Calculations on monoclinic LiTiSi2O6 (C2/c, monoclinic) with r2SCAN+U yield an effective mass of electrons at an angle of 5° to the normal of the ab plane of 11 m₀, an electron effective mass along the b axis of 14 m₀ and a m_e* at 5° from a of 14 m₀.

Calculations on tetragonal TiRhPdIn (I-4m2, tetragonal) with DFT (r2SCAN) yield a titanium electric field gradient (V_zz) of -0.23 ×10²¹ V/m², an asymmetry parameter η of the Ti EFG tensor of 0.00, a Ti quadrupolar coupling constant C_Q (absolute value) of 1.38 MHz, a highest-frequency Ti NQR line of 0.295 MHz, a rhodium electric field gradient (V_zz) of -3.58 ×10²¹ V/m² and an asymmetry parameter η of the Rh EFG tensor of 0.00.

With r2SCAN+U, we obtain for monoclinic CaCu3Mn2Ru2O12 (C2/m, monoclinic) an enthalpy of formation of -1.54 eV/atom.

Calculations on orthorhombic Cs3Pt2O4 (Cmcm, orthorhombic) with DFT (r2SCAN) yield a Pt–O nearest-neighbor distance of 2.00 Å and a Cs–O nearest-neighbor distance of 2.93 Å.

With DFT (r2SCAN), we obtain for hexagonal La5Sn3Cl (P63/mcm, hexagonal) a total spin magnetic moment with spin-orbit coupling of 1.98 μB per formula unit.

Calculations on CsHgNpTe3 (Cmcm) with hybrid DFT (HSE06) yield a calculated lowest direct bandgap of 1.29 eV.

Calculations on monoclinic CsRbAgBi (P21/m, monoclinic) with r2SCAN shifted to the HSE06 gap + SOC yield a calculated energy difference ΔE (absorption onset minus band gap) of 0.26 eV, a direct-transition absorption onset at α = 10 × 10⁴ cm⁻¹ of 1.92 eV, an optical absorption coefficient for vertical transitions at a wavelength of 589 nm of 23 per μm and a photovoltaic efficiency limit of a 0.5 μm film from direct optical transitions of 25.7 %.

Calculations on monoclinic NaZnZr2F11 (C2/m, monoclinic) with DFT (r2SCAN) yield an average Na Bader charge of 0.92 e, an average Zn Bader charge of 1.57 e, an average Zr Bader charge of 2.90 e and an average F Bader charge of -0.75 e.

With hybrid DFT (HSE06), we obtain for BiPtTeO6 (P-31c) a calculated bandgap of 0.00 eV.

Calculations on orthorhombic MoIrPt (Imm2, orthorhombic) with DFT (r2SCAN) yield an average Mo Bader charge of 1.06 e, an average Ir Bader charge of -0.49 e and an average Pt Bader charge of -0.57 e.

Calculations on monoclinic K3SmTm2S6 (C2/m, monoclinic) with r2SCAN+rVV10 shifted to the HSE06 gap yield a static index of refraction (electronic only) of 2.16, an electronic part of the relative permittivity (ε_el) of 4.65, a n at 589 nm of 2.25, a long-wavelength birefringence of 0.103, a birefringence value (Δn) at λ = 589 nm of 0.130 and a V_d of 16.

With r2SCAN+rVV10 shifted to the HSE06 gap, we obtain for orthorhombic Ba2ErInS5 (Cmc21, orthorhombic) a static index of refraction (electronic only) of 2.31, an electronic part of the relative permittivity (ε_el) of 5.34, a n at 589 nm of 2.43, a long-wavelength birefringence of 0.040, a birefringence value (Δn) at λ = 589 nm of 0.051 and a V_d of 13.

With r2SCAN+rVV10, we obtain for monoclinic Tl2In3I5 (C2/m, monoclinic) an average volume per atom of 41.3 Å³ per atom.

Calculations on PbPtF6 (R-3m) with DFT (r2SCAN) yield a lead electric field gradient (V_zz) of -1.84 ×10²¹ V/m², an asymmetry parameter η of the Pb EFG tensor of 0.00, a fluorine electric field gradient (V_zz) of 20.8 ×10²¹ V/m² and an asymmetry parameter η of the F EFG tensor of 0.31.

With DFT (r2SCAN), we obtain for cubic PtAgZn2 (Fm-3m, cubic) a total DOS at the Fermi energy calculated with SOC of 0.29 per eV per atom.

With r2SCAN+U, we obtain for trigonal MgZnNiF6 (P-31c, trigonal) a Curie–Weiss temperature of -3.4 K.

With r2SCAN+rVV10, we obtain for triclinic C6H4AgN3O3 (P-1, triclinic) an electron effective mass of 3.40 m₀.

With DFT (r2SCAN), we obtain for orthorhombic BiScO3 (Pnma, orthorhombic) an electron effective mass for density of states calculations of 0.57 m₀, a N_c at 300 K of 1.1e+19 cm⁻³, a gap to the next-higher conduction band of 0.57 eV, a m_h* of 3.7 m₀, a hole DOS effective mass of 3.9 m₀ and a N_V (300 K) of 2e+20 cm⁻³.

Calculations on monoclinic Sr2ZnSbAs (P21/m, monoclinic) with r2SCAN+rVV10 yield an electron effective mass along the b axis of 0.49 m₀, a m_e* at 5° from the (100) plane normal of 0.53 m₀ and a m_e* at 5° from c of 1.1 m₀.

Calculations on orthorhombic Gd3MgPdCd2Ga2 (Amm2, orthorhombic) with DFT (r2SCAN) yield a ρ × λ (worst axis) of 32.6 ×10⁻¹⁶ Ω m² and a degree of spin polarization of the current of -15 %.

With r2SCAN+U, we obtain for rhombohedral SrNi3(CO3)4 (R32, rhombohedral) an electron effective mass for density of states calculations of 7.1 m₀, a N_c at 300 K of 4.7e+20 cm⁻³, a CB1–CB2 separation within the CBM spin channel of 0.05 eV, an absolute energy difference between the majority- and minority-spin conduction band edges of 0.15 eV, a m_h* of 2.8 m₀ and a hole DOS effective mass of 2.2 m₀.

With r2SCAN+rVV10, we obtain for tetragonal Cs3RbPo2 (P-4m2, tetragonal) a valence-band separation E_v1 − E_v2 of 0.00 eV.

Calculations on trigonal Sc2Pt4GaAl (P-3m1, trigonal) with DFT (r2SCAN) yield a bare conduction-electron plasma energy E_p of 4.73 eV, a lowest of the three principal unscreened plasma energies of 3.74 eV, an energy of the lowest plasmon mode of 12.85 eV, a solar absorptance of an opaque sample of 44 %, a T_lum (film thickness 10 nm) of 32 % and a bandwidth of hyperbolic dispersion of 0.00 eV.

With DFT (r2SCAN), we obtain for LaPdF6 (P-1) an energy offset ΔE to the next same-spin valence band of 0.51 eV.